Simulation summary

Calculations on interstitial H near the a-La₂O₃/a-SiO₂ interface (at a depth of 1.6 Å in amorphous La₂O₃ from interface 2, bonded to 1 La + 1 O for q = +1 and to 4 La for q = -1) with TASK (remark: one site in one model; shallow levels aren't counted; includes a wider rearrangement of the stack; its depth differs with its charge) yield a thermodynamically stable charge state with E_F at the valence band maximum of amorphous La₂O₃ of 1 e and an equilibrium defect charge in the n-type limit, E_F = E_C of amorphous La₂O₃ of -1 e.
Calculations on the removal of one surface atom as GaCl3(g) on GaN(0001) with a mixed termination of 75% Ga–NH₂ and 25% Ga–NH₃, after Cl replaces 2.9 × 10¹⁴ NH₂ per cm² (1.05 nm² surface cell) with HSE06//r2SCAN+rVV10 (remark: not checked against measurements; an upper bound; the polar slab has an unscreened field) yield a ΔE_removal at the most favorable site found, with any ligands drawn from the surface of 6.42 eV.
Calculations on the etch step (*N)2ZrF2 + HCl(g) → (*N)ZrClF2 + *NH (HCl breaking the Zr-N back bond; once the site has reacted with 1 HF; Zr in place of the reacting Si atom; the site also has a dative bond to *NH; the site also has a dative bond to *NH2) on β-Si3N4(0001) with 6.0 NH2 and 6.0 NH per nm² (1.50 nm² cell) with rev-vdW-DF2//r2SCAN+rVV10 (remark: not checked against measurements; a proton is already shared or passed in the adsorbed state) yield an initial-state adsorption energy E_ad (negative for binding) of -1.12 eV.
With ωB97X-D3(BJ), we obtain for the gas-phase ligand exchange HfF4 + SnCl4 → HfClF3 + SnCl3F an entropy of the singlet transition state for step 1 of 2 relative to the separated reactants at 298 K and 1 bar of -157.3 J/(mol K) and a ZPE correction to the TS enthalpy relative to the isolated reactants (singlet surface, step 1 of 2) of 2.8 kJ/mol.
With DFT (r2SCAN), we obtain for an O atom (bonded to 1 In, 2 Ga and 1 Zn; 2.80 Å from the defect) at an O vacancy holding one H (charge +1; as H on metal; the missing O was bonded to 2 In and 1 Ga; nearest metals Ga at 1.9 Å, In at 1.9 Å, In at 2.5 Å, Ga at 2.9 Å and Zn at 3.0 Å) in amorphous In-Ga-Zn oxide (In:Ga:Zn = 2:3:1) (remark: not checked against measurements; a learned potential made the glass; without the cell's charged background, about 0.2 eV higher per unit of positive charge; with the core hole its sign may differ) an O 1s BE shift (initial state only) vs. mean O BE of the defect-free film of 1.22 eV and a ΔE_B(O 1s, initial state) with respect to the same site in the defect-free cell of 0.17 eV.
With DFT (r2SCAN), we obtain for Cd-substituted AlP (F-43m, 3.12% Cd occupancy on the Al site, 7.6×10²⁰ cm⁻³) (periodic charge-neutral doping, pristine r2SCAN lattice constants, SOC not included) (remark: not checked against measurements) an E_v(doped) − E_v(undoped) for the lowest sublevel of the split edge of -0.354 eV, a spectral weight of the lowest sublevel of the split valence band edge of 21 %, a shift of the second-lowest VBM sublevel (doped − undoped) of 0.164 eV and a spectral weight of the second-lowest sublevel of the split valence band edge of 76 %.
With PBE0-D3(BJ)/SMD//B3LYP-D4 with 12 explicit outer waters, we obtain for [MoO₄]²⁻ + H₃PO₄ ⇌ [MoO₃(HPO₄)]²⁻ + H₂O in water (ligand, in any protonation state: phosphate) (remark: not checked against measurements, and ωB97M-V/SMD's mean absolute error on binding constants is 2.5 log units) a base-10 logarithm of the equilibrium constant at 25 °C of 2.0.
With DFT (r2SCAN), we obtain for C on Ge's site next to N on Ge's site in diamond-cubic Ge [Fd-3m] (at the measured lattice, charge 0, C3v symmetry, local vibrational mode: the highest of 3, 2-fold degenerate) (remark: the cell may be too small) a ¹²C→¹³C isotope shift of the harmonic frequency for the defect's C atom of -22.7 cm⁻¹.
With HSE06 ΔSCF on r2SCAN+rVV10 geometries, we obtain for an N atom (in C4H12N2Sn; bonded to 2 C and Sn; accepting an H bond from O) of the adsorbed product of the step O-H* + O-Sn(NMe2)3* → (O)2Sn(NMe2)2* + HNMe2 (earlier: Sn(NMe2)4 binds at O-H and loses NMe2 as HNMe2) on rutile SnO₂(110) hydroxylated to 4.7 terminal OH and 4.7 bridging OH per nm² (adsorbed at a surface density of 0.78 × 10¹⁴ per cm²) (remark: its lab check passed, but had no case like this; the product may have lower forms) a binding energy E_b of the nitrogen 1s level with respect to the vacuum level of the surface without adsorbates (calibrated to one measured line) of 404.32 eV.
Calculations on GaSb (F-43m) with Mg on 3.12% of the Ga sites (5.5×10²⁰ cm⁻³) (periodic array of neutral dopants, at the undoped r2SCAN+rVV10 lattice, no spin-orbit coupling) with LAK on r2SCAN geometries (remark: not checked against measurements) yield a band velocity renormalization v/v_undoped at the Fermi surface (corrected for Brillouin-zone folding) of 0.97, an unfolded-band spectral weight at k_F of 95 %, a fraction of the band's weight on magnesium at the Fermi surface of 0.5 % and a band weight on replaced host atom (undoped, at FS) of 0.8 %.
With hybrid DFT (HSE06), we obtain for gallium on the silicon site near the interface of SiO₂ on polar-face GaN (depth 2.0 Å in a-SiO₂ from interface 2 with the N face (0001̄) of GaN, site with 1 N and 3 O neighbours) (remark: one site in one model; this method missed its lab check) an A_iso(14N) of the atom with the highest spin population, q = 0 of 34.9 MHz.
Calculations on a Co atom (in C3CoO3; bonded to 3 C, and to 2 Si and Ti of the surface) of reacted Co(CO)3(NO) (split into C3CoO3 (on Si and Ti), N (on Si and Ti) and O (on Si and Ti)) on bare, unpassivated (001) surface of the C54 polymorph of TiSi₂ (adsorbed at a surface density of 0.64 × 10¹⁴ per cm²) with r2SCAN on r2SCAN+rVV10 geometries (remark: the thin slab distorts; the surface is metastable, as it has a lower form; other products may be lower) yield a Co Bader charge (ground state) of -0.05 e, a Bader charge of Co with the core hole (hole charge included) of -0.07 e and an increase in the adsorbate's Bader electron population with the core hole (an overestimate of the charge transfer) of 0.79.
With DFT (r2SCAN), we obtain for an extra Ir atom in amorphous La2Hf2O7 (charge +1, mean over cells) (remark: a learned potential made the glass) an atoms-in-molecules charge of Ir at the migration TS of 0.40 e, a net spin moment at the transition state of migration of 0.0 Bohr magnetons, an Ir nearest-neighbor distance at the top of the migration barrier of 1.99 Å and a transition-state strain energy of the glass matrix for migration of 2.54 eV.
With ωB97M-V/C-PCM//B3LYP-D4, we obtain for the aqueous cleavage of the Si-O bond of Si(OH)3-OHf(OH)3 (a cluster model of a silicate of Hf) by H3PO4 (3 further explicit waters, etchant at 1 mol/L, associative path) (remark: this method missed its lab check; includes the metal's uptake of water; the metal may hold too few waters; forms with a further bridge, which can be much lower, were left out) a Gibbs energy change ΔG for forming the prereaction complex from the separated reactants at 25 °C of -96.4 kJ/mol, a Gibbs free energy of the first transition state (Si-O bond formation and H transfer) relative to the separated reactants at 25 °C of -48.7 kJ/mol, a relative free energy ΔG of the adduct IM1 at 25 °C (separated reactants taken as zero) of -44.7 kJ/mol, a Gibbs free energy of the second transition state (H transfer) relative to the separated reactants at 25 °C of -25.3 kJ/mol, a Gibbs free energy of the second intermediate (adduct) relative to the separated reactants at 25 °C of -23.3 kJ/mol and a G_rel of the 3rd intermediate (adduct, T = 25 °C, zero at isolated reactants) of -33.5 kJ/mol.
Calculations on interstitially incorporated Au in amorphous Ru₇₂B₂₈ (initially placed in the largest voids and relaxed, averaged over sites) with PBEsol on r2SCAN geometries (remark: not checked against measurements; a learned potential made the glass) yield a heat of solution relative to bulk Au of 1.87 eV.
With rev-vdW-DF2, we obtain for a bilayer of GaSe-type Ga2SeTe (Se-Ga-Ga-Te from the bottom) on SnSe2 in AbC BaaB stacking (stacking listed bottom to top, anions in uppercase, layers strained to a common in-plane lattice constant) (remark: not checked against measurements; rough, as the gap is nearly or fully closed) an out-of-plane potential difference (top minus bottom, in vacuum) of 506.0 mV, an in-plane rigid-layer mode frequency of 14.9 cm⁻¹ and a rigid-layer breathing mode frequency of 24.5 cm⁻¹.
With r2SCAN ΔSCF, we obtain for a Ga atom (neighbours O at 1.82, 1.82 and 1.89 Å; H at 1.58 Å; nearest metal Ga at 3.12 Å; 1.58 Å from the defect) at an O vacancy holding two H (charge +2; as one H on metal and a hydroxyl; the missing O was bonded to 3 Ga; nearest metals Ga at 1.8 Å, Ga at 2.0 Å, Ga at 2.2 Å, Ga at 3.1 Å and Zn at 3.6 Å) in Ga-Zn-O in the amorphous phase (Ga:Zn at. ratio 5:1) (remark: not checked against measurements; a learned potential made the glass; without the cell's charged background, about 0.2 eV higher per unit of positive charge) a gallium 2p core-level binding energy minus its mean value in the film without defects of 0.26 eV.
With HSE06 ΔSCF on r2SCAN geometries, we obtain for C_O–Ga_Hf in ordered Hf₀.₅Zr₀.₅O₂ [Pc] (polar orthorhombic phase, Hf and Zr in alternate (001) planes, charge +1, on the O site with 2 Hf at 2.12 to 2.24 Å and 2 Zr at 2.15 to 2.26 Å, atom: C with 2 O at 1.46 to 1.50 Å, 1 Ga at 1.93 Å and 2 Zr at 2.36 to 2.79 Å, part of the defect) (remark: such values missed their lab check) a C 1s binding energy minus that of carbon substituting for oxygen in charge state -2 of 5.78 eV.
Calculations on adsorbed SiH₄ on Mo(321) with preadsorbed F at 10.8 atoms/nm² (surface cell area 1.11 nm²) with optB88-vdW//rev-vdW-DF2 (remark: the same calculation in rev-vdW-DF2 missed its lab check on clean surfaces; the layer rearranges into a higher form than its reference, and a lower one may exist; an adsorbed state may be short-lived; it may split as it lands) yield an adsorption energy (negative values indicate binding) of -0.55 eV.
Calculations on Tc on Si's site in α-quartz SiO2 [P3221] (charge +1, spin 1, about C2 symmetry, nucleus: Tc with 4 O at 1.80 Å, part of the defect and with the most spin) with PBEsol on HSE06 geometries (remark: not checked against measurements) yield a ⁹⁹Tc quadrupole coupling χ = eQV_zz/h of -11.9 MHz.
Calculations on the ligand transfer F* + GaCl3 → Cl* + GaFCl2, which hands Cl to a top La atom (originally bonded to 9 F) on LaF3(0001) (1.33 nm² cell) with RPBE//r2SCAN+rVV10 (remark: r2SCAN+rVV10 missed its lab check on barriers; a higher saddle may lie on the way; a lower path may exist; a more strongly bound state lies off this path) yield an E_a,overall (largest rise from any state to a later one, incl. desorption) of 1.23 eV.
With DFT (r2SCAN), we obtain for migration of the Be interstitial in tungsten mononitride [Pm3̄m] (remark: not checked against measurements) an activation energy for migration in three dimensions of 6.11 eV and a formation energy of the highest transition state for Be migration, referenced to bulk Be of 5.06 eV.
With DFT (r2SCAN), we obtain for Cl diffusion along the Rh(111)/O-terminated α-quartz SiO₂(0001) coincidence interface (commensurate 13:4 interface supercell, rotated 13.9°, SiO₂ strained -1.5%/-1.5%) (remark: this method missed its lab check; an idealized interface; may depend on the cell's width) an energy of the Cl_Rh–V_Rh pair relative to the most stable Cl state there of 0.00 eV.
With HSE06 on r2SCAN geometries, we obtain for an O atom (neighbours Zn at 1.95 Å (which has 4 O), Zn at 1.96 Å (5 O), Zn at 1.99 Å (4 O), In at 2.15 Å (4 O); 3.33 Å from the defect) at an O vacancy holding one H (charge 0; as H on metal; the missing O was bonded to 2 In and 1 Zn; nearest metals Zn at 2.0 Å, In at 2.1 Å, In at 2.6 Å, Zn at 2.8 Å and Zn at 3.0 Å) in amorphous In-Zn oxide (In:Zn = 1:5) (remark: not checked against measurements; a learned potential made the glass; it may ionize in a larger cell; this form is never the stable one in HSE06) a ¹⁷O isotropic hyperfine coupling constant of -28.0 MHz, a ¹⁷O hyperfine principal value (smallest in magnitude) of -20.6 MHz, an intermediate-magnitude ¹⁷O A-tensor principal component of -20.8 MHz and a ¹⁷O hyperfine coupling A_zz (largest-magnitude principal value) of -42.5 MHz.